Computed values

Compound; Symmetry; Method; Extinction ratio of the wire-grid polariser at a wavelength of 365 nm [dB]; 365 nm transmittance as a wire-grid polarizer [%]
LaPd2Ga3; P6/mmm; Meep, on r2SCAN; 21.5; 65
Lu2Se; P63/mmc; Meep, on r2SCAN; 14.1; 70
NdFe2Ge2; I4/mmm; Meep, on r2SCAN; 25.9; 66
ZnNiGe2O6; C2/c; Meep, on r2SCAN+U with the gap of HSE06; 0.0; 96
Sc4GeTe3; Cmmm; Meep, on r2SCAN; 21.6; 68
LiMnVO4; Cmcm; Meep, on r2SCAN+U with the gap of HSE06; 0.6; 96
ThPd4; Imma; Meep, on r2SCAN; 35.0; 64
Sc5Cu2In4; Pbam; Meep, on r2SCAN; 25.2; 65